compound, system, method, length of the newly formed Si–F bond in the product [Å]
β-Si3N4(0001) at 6.0 Si-H/nm² plus 6.0 NH/nm², "etch step (*N)2(*NH)SiH + HF(g) + NH3(g) → (*N)2(*NH)SiF + H2(g) + NH3(g) (HF replacing H, with NH3 as the proton's relay), 1.50 nm² slab model", r2SCAN+rVV10, 1.61